First-principles data

Within DFT-r2SCAN, Zr on the Al site next to La on the Al site in alpha-alumina in R-3c, rhombohedral (charge +1, atom: O with 2 Al at 1.86 to 1.87 Å, 1 Zr at 2.09 Å and 1 La at 2.54 Å, 2.1 Å from the defect) is found to have a QTAIM atomic charge of O in the ground state of -1.53 e and a change in O Bader charge relative to the perfect crystal of 0.14 e.

A surface O atom (bonded to 2 H and Hf; donating an H bond to O; 0.1 Å above the adsorbate-free surface's top heavy atom) beside reacted 2,2,6,6-tetramethyl-3,5-heptanedione (enol) (split into C11H19O2 (on Hf) and H (on O)) on hydroxylated m-HfO2(-111) with terminal and bridging OH coverages of 2.3 and 2.3 nm⁻² (θ = 0.57 nm⁻²) was studied in r²SCAN on r²SCAN+rVV10 geometries (remark: other products may be lower), where its Q_Bader of O (ground state) equals -1.30 e and its final-state partial charge on O from Bader analysis, including the charge of the core hole equals -0.87 e.

Within r²SCAN on r²SCAN+rVV10 geometries, a surface O atom (bonded to H and Zr, and to C of the adsorbate; 0.8 Å above the adsorbate-free surface's top heavy atom) beside intact adsorbed MeCHO on hydroxylated m-ZrO2(-111) slab with 4.5 bridge-bonded OH per nm² of surface (θ = 0.75 nm⁻²) (remark: a bond of the surface opens) is found to have a Q_Bader of O (ground state) of -1.21 e and a final-state partial charge on O from Bader analysis, including the charge of the core hole of -0.78 e.

Within r²SCAN on r²SCAN+rVV10 geometries, a surface O atom (bonded to Si, and to Mn of the adsorbate; 0.4 Å below the adsorbate-free surface's top heavy atom) beside the adsorbed product of the step O-Mn(EtCp)* + HCOOH → O-Mn(O2CH)* + EtCpH (earlier: Mn(EtCp)2 binds at O-H and loses EtCp as EtCpH) on α-cristobalite SiO2(101) surface with 4.9 single silanol groups per nm² (θ = 0.61 nm⁻²) (remark: the product may have lower forms) is found to have a Q_Bader of O (ground state) of -1.51 e and a final-state partial charge on O from Bader analysis, including the charge of the core hole of -0.85 e.